Task: estimate the r2SCAN+rVV10 result for Cl6 Na2 Tb1 Tl1 in R3.
Answer: mean atomic volume 27.7 Å^3/atom

Task: estimate the r2SCAN+rVV10 result for Rb1 S2 Se1 Ti1 in P-1.
Answer: mean atomic volume 26.5 Å^3/atom